Computed values

1. Ga$_3$AlAs$_4$ in P3m1, +0.5% biaxial strain in the (0001) plane: PBE0@PBE theoretical energy gap 2.0 eV; vs experimental value: Ga0.75Al0.25As (alloy, F-43m): band gap 1.81 eV (film, 300 K, direct, reflectivity)
2. Y$_2$TaNbO$_8$ in P$\bar{4}$m2, -1.5% biaxial strain in the (100) plane: HSE06@PBE theoretical energy gap 3.9 eV
3. Ag$_2$HfMoF$_{12}$ in Cmmm, +1% uniaxial strain along [010]: PBE0 (remark: doubtful: the step to a band edge, which was taken from another method's bands, may not hold here) theoretical energy gap 1.5 eV
4. TaPO$_5$ in C2/c, -3.6% biaxial strain in the (100) plane, other dimensions held: HSE06@PBE theoretical energy gap 5.7 eV
5. MoTa$_2$VO$_8$ in Cm, +0.5% biaxial strain in the (001) plane: r2SCAN meta-GGA theoretical energy gap 0.0 eV
6. Ge$_2$Sb$_2$S$_5$ in P$\bar{3}$m1, on the lattice of Ge2Ga2S5: PW91 theoretical energy gap 0.0 eV
7. InBiNF in P3m1: PBEsol+D3(BJ) theoretical energy gap 0.0 eV
8. TaNb$_5$N$_6$ in P$\bar{6}$2m, +1.6% biaxial strain in the (0001) plane: DFT (PBEsol) theoretical energy gap 0.0 eV